Simulation summary

r²SCAN gives iron boride (Fe3B4) [Immm] an interband ε_2 at 3 eV of 13 and an interband ε_2 at 5 eV of 10.

r²SCAN gives Ti2Al3 [P4/m] an interband ε_2 at 3 eV of 13 and an interband ε_2 at 5 eV of 11.